With r2SCAN, we obtain for orthorhombic Ta<sub>6</sub>Ru<sub>5</sub>Pd [#71] a DOS at the Fermi level (SOC included) of 0.80 per eV per atom.